DFT results

Hg4CdSe2S3 in No. 5 by r2SCAN meta-GGA -> mixing energy relative to CdHg4Se5 and CdHg4S5 in the I-4 structure 4.324 meV atom⁻¹